Computed values

1. second transition state in the aqueous cleavage of the Si-Si bond of SiH2(OH)-SiH2BH3⁻ (a cluster model of boron-doped silicon) by OH⁻, 3 further explicit waters, etchant at 1 mol/L, associative path; at this point: Si-Si breaks: B3LYP-D4/C-PCM (remark: continuum solvation is poor at so high a charge) silicon–silicon separation along the bond to the leaving group 2.934 Å, imaginary frequency magnitude 183 cm-1